Calculated properties

When GeSe2O6 [P21/c] is calculated with r²SCANh, the clamped-ion dielectric permittivity ε(∞) is 3.19, the frequency of the lowest Γ-point optical mode is 79 1/cm and the top of the phonon spectrum at Γ with the LO–TO correction applied is 886 1/cm. When Mo2MgO4 [Fd-3m] is calculated with HSE06, on the structure from r²SCAN+U, the clamped-ion dielectric permittivity ε(∞) is 4.92. When Mg2Sr3O5 [Immm] is calculated with DFT (r2SCAN), the clamped-ion dielectric permittivity ε(∞) is 3.64, the frequency of the lowest Γ-point optical mode is -149 1/cm and the top of the phonon spectrum at Γ with the LO–TO correction applied is 665 1/cm. When ordered MgTe0.75Se0.25 [P-4m2] is calculated with hybrid DFT (HSE06), the clamped-ion dielectric permittivity ε(∞) is 4.79, the frequency of the lowest Γ-point optical mode is 47 1/cm and the top of the phonon spectrum at Γ with the LO–TO correction applied is 302 1/cm. When Bi2S6O21 [P-1] is calculated with r²SCANh, the clamped-ion dielectric permittivity ε(∞) is 2.86, the frequency of the lowest Γ-point optical mode is 36 1/cm and the top of the phonon spectrum at Γ with the LO–TO correction applied is 1431 1/cm. We ran DFT (r2SCAN) on ZrSiO4 [I41/amd] and found that its clamped-ion dielectric permittivity ε(∞) is 3.88, its frequency of the lowest Γ-point optical mode is 138 1/cm and its top of the phonon spectrum at Γ with the LO–TO correction applied is 1100 1/cm. When ZrSiO4 (I41/amd) is measured, the electronic permittivity is 3.84 (zircon, at optical frequencies, approximate). When ordered Mg0.75Zn0.25O [Cm] is calculated with DFT (r2SCAN), the clamped-ion dielectric permittivity ε(∞) is 3.09. When RaCa3Ti4O12 [P4/mmm] is calculated with r²SCANh, the clamped-ion dielectric permittivity ε(∞) is 5.29, the frequency of the lowest Γ-point optical mode is -166 1/cm and the top of the phonon spectrum at Γ with the LO–TO correction applied is 880 1/cm. When TiLi2N2 [P-3m1] is calculated with DFT (r2SCAN), the clamped-ion dielectric permittivity ε(∞) is 8.83, the frequency of the lowest Γ-point optical mode is 112 1/cm, the top of the phonon spectrum at Γ with the LO–TO correction applied is 738 1/cm and the mean polar phonon frequency is 114 1/cm. We ran DFT (r2SCAN) on warwickite-type MgGaO4B and found that its clamped-ion dielectric permittivity ε(∞) is 3.15, its frequency of the lowest Γ-point optical mode is 92 1/cm and its top of the phonon spectrum at Γ with the LO–TO correction applied is 1499 1/cm. We ran r²SCANh on Th2N2Te [I4/mmm] and found that its clamped-ion dielectric permittivity ε(∞) is 8.04, its frequency of the lowest Γ-point optical mode is 61 1/cm and its top of the phonon spectrum at Γ with the LO–TO correction applied is 623 1/cm. When Li2Ti4O9 [P-3c1] is calculated with r²SCANh, the clamped-ion dielectric permittivity ε(∞) is 5.03, the frequency of the lowest Γ-point optical mode is 92 1/cm and the top of the phonon spectrum at Γ with the LO–TO correction applied is 869 1/cm. When GaAg2BSe4 [I-4] is calculated with hybrid DFT (HSE06), the clamped-ion dielectric permittivity ε(∞) is 7.24, the frequency of the lowest Γ-point optical mode is 29 1/cm and the top of the phonon spectrum at Γ with the LO–TO correction applied is 576 1/cm. When SnZr3O8 [P1] is calculated with DFT (r2SCAN), the clamped-ion dielectric permittivity ε(∞) is 4.70, the frequency of the lowest Γ-point optical mode is 107 1/cm, the top of the phonon spectrum at Γ with the LO–TO correction applied is 778 1/cm and the mean polar phonon frequency is 244 1/cm. We ran r²SCANh on BaCaTi2O6 [I4mm] and found that its clamped-ion dielectric permittivity ε(∞) is 4.83, its frequency of the lowest Γ-point optical mode is -65 1/cm and its top of the phonon spectrum at Γ with the LO–TO correction applied is 839 1/cm. We ran DFT (r2SCAN) on ilmenite magnesium metastannate and found that its clamped-ion dielectric permittivity ε(∞) is 3.57, its frequency of the lowest Γ-point optical mode is 160 1/cm, its top of the phonon spectrum at Γ with the LO–TO correction applied is 693 1/cm and its mean polar phonon frequency is 357 1/cm. We ran HSE06, on the structure from r²SCAN on α-gadolinium disilicate and found that its clamped-ion dielectric permittivity ε(∞) is 3.25. When lithium calcium germanate [I-42m] is calculated with hybrid DFT (HSE06), the clamped-ion dielectric permittivity ε(∞) is 3.00, the frequency of the lowest Γ-point optical mode is 171 1/cm and the top of the phonon spectrum at Γ with the LO–TO correction applied is 830 1/cm. We ran r²SCANh on TaTiSbO6 [P-1] and found that its clamped-ion dielectric permittivity ε(∞) is 5.31, its frequency of the lowest Γ-point optical mode is 72 1/cm and its top of the phonon spectrum at Γ with the LO–TO correction applied is 914 1/cm. We ran r²SCANh on LN-type zinc metatitanate and found that its clamped-ion dielectric permittivity ε(∞) is 5.12, its frequency of the lowest Γ-point optical mode is 130 1/cm and its top of the phonon spectrum at Γ with the LO–TO correction applied is 811 1/cm. When orthorhombic indium(III) molybdate is calculated with r²SCANh, the clamped-ion dielectric permittivity ε(∞) is 2.87, the frequency of the lowest Γ-point optical mode is 9 1/cm and the top of the phonon spectrum at Γ with the LO–TO correction applied is 1029 1/cm. We ran DFT (r2SCAN) on iron diboride [Pnma] and found that its clamped-ion dielectric permittivity ε(∞) is 30.37, its frequency of the lowest Γ-point optical mode is 247 1/cm and its top of the phonon spectrum at Γ with the LO–TO correction applied is 947 1/cm. When K2Sb4O11 [C2/m] is calculated with r²SCANh, the clamped-ion dielectric permittivity ε(∞) is 2.96, the frequency of the lowest Γ-point optical mode is 22 1/cm and the top of the phonon spectrum at Γ with the LO–TO correction applied is 872 1/cm. We ran HSE06+D3 on ordered Hg0.5Cd0.5Te [R3m] and found that its clamped-ion dielectric permittivity ε(∞) is 9.15, its frequency of the lowest Γ-point optical mode is 22 1/cm and its top of the phonon spectrum at Γ with the LO–TO correction applied is 166 1/cm.